Calculated properties

When the titanium sulfide Ti₈S₃ in C2/m is calculated with r²SCAN, the calculated E_gap is 0.00 eV. When the (C_Ga–S_N) defect complex in GaN (gallium nitride) is calculated with HSE06 (remark: shallow levels aren't counted), the highest stable q is 2 e. When the point defect C_As in potassium silver arsenide K₃Ag₃As₂ in R-3m is calculated with r2SCAN+rVV10 with HSE06 band edges, the number of unpaired spins in charge state 0 is 1 and the number of unpaired spins in charge state -1 is 0.00. When the point defect Vac_Se in Al₃CuP₂Se₂ in P-4m2 is calculated with DD-RSH-CAM, the E(2+/0) - E_VBM is 0.84 eV, the E_CBM - E(2+/0) is 1.56 eV, the E(0/1-) - E_VBM is 1.43 eV, the E_CBM - E(0/1-) is 0.96 eV, the E(1-/2-) - E_VBM is 2.15 eV and the E_CBM - E(1-/2-) is 0.25 eV. We ran r2SCAN with HSE06 band edges on interstitial O in delafossite AgRhO2 in R-3m (in the growth that favours it most) and found that its defect formation energy at the valence band maximum (q = 0) is 2.96 eV. We ran r²SCAN on the (100) face of yttrium platinum germanide YPtGe in Pnma (outermost layer Ge, subsurface Pt) and found that its vacuum work function is 4.86 eV. When the point defect F_O in CrVO4-type indium vanadate (site 8f at 0 0.25 0.05) is calculated with r2SCAN with HSE06 band edges (remark: further charges may be stable), the E(1+/0) - E_VBM is 3.21 eV and the E_CBM - E(1+/0) is 1.50 eV. When Mn on Sn's site in Bi12SnO20 in I23 is calculated with r2SCAN with HSE06 band edges (remark: Its formation energy is below zero at every Fermi level, so either the crystal takes up this defect in bulk, or a competing phase that would limit it isn't listed), the number of unpaired spins in charge state +3 is 0.00, the number of unpaired spins in charge state +2 is 1, the number of unpaired spins in charge state +1 is 2 and the number of unpaired spins in charge state -2 is 5. When the point defect Al_Ge in Ag₂BaGeSe₄ in I222 (in the growth that favours it most) is calculated with r2SCAN+rVV10 with HSE06 band edges (remark: Its formation energy is below zero at every Fermi level, so either the crystal takes up this defect in bulk, or a competing phase that would limit it isn't listed), the defect formation energy at the valence band maximum (q = 0) is -0.21 eV and the defect formation energy at the valence band maximum (q = -1) is -0.17 eV. When the (112) face of strontium copper fluoride SrCuF₄ in I4/mcm (outermost layer F, subsurface 2 F, F and Sr₂Cu₂, from the bulk band edges) is calculated with HSE06, the conduction band minimum below the vacuum level is 3.28 eV. We ran HSE06 on the (Ge_Si–Vac_N) defect complex in β-silicon nitride and found that its metastable E(3+/2+) - E_VBM is 0.57 eV and its metastable E_CBM - E(3+/2+) is 5.21 eV. We ran r2SCAN with HSE06 band edges on Cl on O's site in TeO2 in Fdd2 and found that its E(1+/0) - E_VBM is 2.84 eV, its E_CBM - E(1+/0) is 1.56 eV, its E(0/1-) - E_VBM is 2.99 eV and its E_CBM - E(0/1-) is 1.41 eV. We ran r²SCAN on the (010) face of molybdenum chromium carbide Mo₂Cr₃C₂ in C2/m (outermost layer Mo₂Cr₃C₂, subsurface Mo₂Cr₃C₂) and found that its shift of the outer Mo atoms toward the vacuum, relative to the slab midplane is -0.20 angstrom and its shift of the outer C atoms toward the vacuum, relative to the slab midplane is -0.09 angstrom. We ran r2SCAN+U on the (010) surface of Bi2Fe4O9 in Pbam (ending in Bi over 2 O and Fe) and found that its average surface energy is 0.78 J/m² and its mean direction-averaged surface stress (tensile positive) is 1.4 N/m. When the (111) face of thorium rhodium antimonide ThRhSb in F-43m (outermost layer Th, subsurface Rh, from the bulk band edges) is calculated with HSE06, the conduction band minimum below the vacuum level is 1.90 eV. We ran HSE06 on S on As's site in Ga5As3S3 in Pmm2 (site 1c at 0.5 0 0.26) and found that its E(1+/0) - E_VBM is 1.69 eV and its E_CBM - E(1+/0) is 0.02 eV.